{"formula": "hexagonal Ag₃Ge", "sg": "#187", "case": "(112̄0) facet, slab thickness = 8.6 Å", "xc": "DFT-PBE", "remark": "doubtful: it includes the strain energy of another functional's geometry", "surface energy σ [J/m2]": 0.8}
{"formula": "α-Ga2O3", "sg": "R-3c", "case": "(0001) surface, 6.7 Å film", "xc": "SevenNet-0+D3(BJ) (machine-learned potential)", "surface energy σ [J/m2]": 1.1}